DFT results

the reaction SiClI2* → SiClI* + I* on Si-terminated C54-TiSi2(111) | RPBE//rev-vdW-DF2 | E_a from the adsorbed reactant 0.05 eV
reaction Ru(C6H6)(chd)* → Ru(cyclo[CH2CHCHCHCHCH])(C6H6)* + H* on Al-terminated RuAl(100), chd: 1,3-cyclohexadiene | harmonic transition-state theory on r²SCAN+rVV10//rev-vdW-DF2 (remark: the same calculation in rev-vdW-DF2 missed its lab check on barriers; the barrier may be too low, as DFT didn't follow the whole path) | log₁₀ of the forward rate constant k_f (s⁻¹) at 200 °C 2.9 | log₁₀ of the forward rate constant k_f (s⁻¹) at 300 °C 4.5 | log₁₀ of the forward rate constant k_f (s⁻¹) at 400 °C 5.5 | log10 of the reverse rate constant in s⁻¹ at 300 °C, per site at unit coverages -3.3 | log10 of the probability of reaction per surface impingement from the gas at 300 °C -7.3
a free-standing (001) film of 6 cation layers cut from monoclinic (P21/c) ZrO2, with 1 HCl taken up on each face per 27 Å² cell | HSE06 on r²SCAN+rVV10 geometries (remark: not checked against measurements) | surface energy γ (mean of both faces, relative to the crystal and free HCl at 0 K) 0.40 J/m² | E_form from bulk monoclinic P21/c and free molecular HCl at 0 K 111.2 meV per cation | [E(slab + n HCl) − E(bare slab) − n E(HCl)]/n -1.806 eV
methylated amorphous SiO2 as a model for SiOCH, with 2.8 Si–CH3 nm⁻² and 1.4 OH nm⁻², reaction Ru(cymene)(chd) → Ru(cymene)* + chd (Ru(cymene)(chd) = (1,3-cyclohexadiene)(p-cymene)ruthenium), 1.45 nm² cell | rev-vdW-DF2//r²SCAN+rVV10 (remark: not checked against measurements; one patch of a glass that a learned potential made; the slab may have a lower form) | overall reaction energy, separated reactants to separated products 3.07 eV
Si2N2O (space group Cmc21), Cr on Si's site, in its lowest form at each charge | DFT-r2SCAN (remark: not checked against measurements) | acceptor level (0/-) above E_v 2.99 eV | shift per unit pressure of the (0/-1) defect level measured from the valence band edge, E_T − E_V 36 meV/GPa | linear pressure coefficient of E_CBM − ε(0/-1) 30 meV/GPa
B-O bond cleavage in [B(OH)3-OH]⁻ by HF in aqueous solution, 3 further explicit waters, etchant at 1 mol/L, dissociative path | ωB97M-V/SMD//B3LYP-D4 (remark: this method missed its lab check) | ΔG‡ component at 25 °C from the electronic energy in vacuum 76.4 kJ mol⁻¹ | contribution of implicit solvation to the free energy of activation at 25 °C -43.0 kJ mol⁻¹ | zero-point correction to the Gibbs free energy barrier at 25 °C -6.9 kJ mol⁻¹ | thermal enthalpy component of the free energy barrier at 25 °C 1.4 kJ mol⁻¹ | entropic contribution (−TΔS‡) to the Gibbs free energy of activation at 25 °C -2.5 kJ mol⁻¹
cubic diamond (carbon), B(C) center, in its lowest form at each charge | DFT-HSE06 | isotropic elastic dipole in charge state -1 with the Fermi level at the VBM (positive for lattice expansion) 5.3 eV
AlMe3 adsorbed on Ge(110) with one H on each top Ge atom, coverage 0.74 per nm², intact | RPBE-D3//r²SCAN+rVV10 (remark: not checked against measurements) | E_ads (vs. ½ Al2Me6) -0.05 eV
InGaZnO4 in a low-density amorphous state at 5.53 g/cm³, Zn atom (bonded to 4 O; 3.15 Å from the defect) at interstitial H (charge -1; as H on metal; nearest metals Zn at 1.6 Å, Zn at 1.7 Å, Zn at 2.5 Å, Zn at 2.9 Å and Zn at 3.1 Å) | DFT-r2SCAN (remark: not checked against measurements; a learned potential made the glass; usually not the lowest form at this charge; includes a lasting rearrangement of the glass; without the cell's charged background, about 0.2 eV higher per unit of positive charge; with the core hole its sign may differ) | initial-state Zn 1s binding energy relative to the average for zinc in the defect-free film -0.27 eV | initial-state zinc 1s core-electron binding energy minus that of the same atom without the defect -0.28 eV
gaseous IrF5⁻, doublet, anion of: iridium pentafluoride | r²SCAN-D4//ωB97X-D3(BJ) | electronic spin-state splitting E_quartet − E_doublet 0.09 eV
(001)-oriented SrRuO3/P4mm-BaTiO3/SrRuO3 heterostructure with RuO2-terminated electrodes under short-circuit boundary conditions, 25 cation planes thick, ending in BaO, cubic perovskite SrRuO3 strained to fit the film, abrupt single-domain model | PBEsol with a finer k-mesh on r²SCAN+rVV10 geometries (remark: the same calculation in HSE06 missed its lab check; sensitive to spin; a band edge is near the Fermi level in r2SCAN+rVV10, so carriers may spill into the film) | Schottky barrier for electrons Φ_Bn (P away from the contact) 0.84 eV | Φ_n (P pointing toward the interface) 0.03 eV | E_F − E_V at the interface that the polarisation points away from 0.97 eV | p-type SBH (polarization into the interface) 1.78 eV
clean (100) surface of TiN, surface N atom (bonded to 5 Ti, and to Hf of the adsorbate; 0.2 Å above the adsorbate-free surface's top heavy atom) beside the adsorbed product of the step Hf(NEtMe)4 → Hf(NEtMe)3* + NEtMe*, coverage 0.86 per nm² | r²SCAN ΔSCF on r²SCAN+rVV10 geometries (remark: its lab check passed, but had no case like this; the product may have lower forms; the hole is probably overscreened in this small cell) | N 1s binding energy (referenced to the Fermi level, calibrated to one measured line) 397.49 eV | E_B(N 1s) − E_B(substrate N 1s) 0.27 eV | ΔBE_final(N 1s) vs. substrate peak 0.06 eV
OH- and NH-covered beta-phase Si3N4(0001) (6.0 and 6.0 per nm², respectively), F atom (in HF, which has no bond to the surface; bonded to H; donating an H bond to O) of reacted F2 (split into HF (with H from the slab, with no bond to the surface) and F (on N)), coverage 0.67 per nm² | r²SCAN+rVV10 (remark: the surface is metastable, as it has a lower form; other products may be lower) | internuclear distance of the fluorine-hydrogen bond 0.94 Å | length of the hydrogen bond donated to oxygen, measured between H and the acceptor 1.74 Å | vertical offset Δz from the highest non-H atom of the pre-adsorption surface 1.4 Å
reaction Ir(EtCp)(cod)(g) + 81/2 N2O(g) → Ir(s) + 15 CO2(g) + 81/2 N2(g) + 21/2 H2O(g), cod: 1,5-cyclooctadiene | RPBE//rev-vdW-DF2 (remark: this method missed its lab check, putting depositions too far uphill) | electronic reaction energy ΔE_r -99.00 eV | ΔG at 200 °C with each gas at 1 bar -118.71 eV | ΔG at 300 °C with each gas at 1 bar -122.42 eV | ΔG at 400 °C with each gas at 1 bar -126.21 eV
gaseous TaH2F2, name: difluorodihydridotantalum | ωB97X-D3(BJ) | Hirshfeld charge of the tantalum atom 0.69 e | Hirshfeld charge on each H atom -0.13 e | Hirshfeld charge on each F atom -0.22 e | integrated spin density on the Ta atom (Hirshfeld partitioning) 0.92 | spin population (Hirshfeld) of each hydrogen atom 0.03 | spin population (Hirshfeld) of each fluorine atom 0.01
CH2NH2/Co(0001) | rev-vdW-DF2 | shortest C-Co distance (adsorbate C, surface Co) 2.13 Å | shortest N-Co distance (adsorbate N, surface Co) 2.00 Å | C–H bond length in the adsorbate 1.11 Å | C–N bond length in the adsorbate 1.47 Å | N–H bond length in the adsorbate 1.02 Å